Calculated properties

Crystal  Symmetry  Case  Theory  Remark  Electron effective mass [m_e]
Cd2SiF8  No. 12  -  HLE17  -  0.61
Lu6In2S7O5  No. 1  -  r²SCAN  -  0.57
Sn4GeS4Se6  No. 8  two-dimensional crystal, layer count 2  HISS  -  0.36
CdHg2Te3  No. 36  -  HSE  -  0.04
ZrPt2S2Se4  No. 8  -  r2SCAN+rVV10  -  0.43
K4Ag2SbBi  No. 38  -  GGA-PBEsol  -  0.33
ZrOHBr  No. 160  -  r2SCAN+D3(BJ)  doubtful  1.41
In2TaNbO8  C2  -  r²SCAN  -  2.25
CoFCl  No. 11  two-dimensional crystal, layer count 2  r2SCAN+rVV10  doubtful  6.80
YIn2GaAl3N7  No. 8  -  r²SCAN  -  0.24
Hf2MoWO10  No. 6  -  LDA  -  0.87
LaTaN2O  No. 57  -  GGA-PBEsol  -  0.77
MgCdTe2  No. 8  -  GGA-PBEsol  -  0.12
A-La2O3  -  -  LDA  doubtful  1.29
Mo2SSeTe2  No. 8  two-dimensional crystal, layer count 3  rVV10  doubtful  0.73
SrYAuSe3  No. 11  -  optB88-vdW  -  0.22
Lu8O8H3F5  R3m  -  HSE  -  1.61
Mg4Ge2SnSiN8  No. 5  -  GGA-PBEsol  doubtful: it relaxed to a cell whose proportions differ from the given one's by over 8%  0.24
TaIrZn2  No. 216  -  HSE  -  0.69
FrYO2  P63/mmc  -  GGA-PBEsol  -  0.40
Ca3TaN3  No. 63  -  BLYP  -  0.75
AsSeCl  No. 156  -  r2SCAN+D3(BJ)  -  0.30
Sn2GeS2Se4  No. 12  -  SCAN+rVV10  -  0.29
ScBi3O6  No. 14  -  OFR2  -  0.53
CaTlI3  No. 11  -  rVV10  -  0.57
ReTe2  No. 2  -  rVV10  -  0.99
PdTl2Cl6  No. 225  -  optB88-vdW  -  0.57
Bi4Sb2Se4S2Te3  No. 2  -  HSE06+D3  -  0.16
ZnCd5SnO8  No. 71  -  r²SCAN  -  0.19
Mo2RuTe4  No. 2  -  r²SCAN  doubtful: the gap is so narrow that the bands may be inverted  0.30
Mg2TeS  Cm  -  LDA  -  0.23
HfZrSn2S8  I-4m2  -  r2SCAN+D3(BJ)-ATM  doubtful  0.18